crystal & case & theory & normal kinetic energy of the O atom at 4.7 fs [eV] & normal kinetic energy of the O atom at 9.56 fs [eV] & normal kinetic energy of the O atom at 13.92 fs [eV] & normal kinetic energy of the O atom at 19.81 fs [eV] & normal kinetic energy of the O atom at 26.75 fs [eV] & normal kinetic energy of the O atom at 33.46 fs [eV] \\
\hline
bare bixbyite Y2O3(111) & recoil ejection of O from the surface, kick along the outward normal to the O atom, which has 4 O-Y bonds to the surface and lies 1.36 Å below the highest atom, 1.94 nm² cell at 0 K, one trajectory after a recoil of 11.09 eV & r²SCAN molecular dynamics & 10.64 & 9.45 & 7.88 & 5.73 & 4.07 & 3.12 \\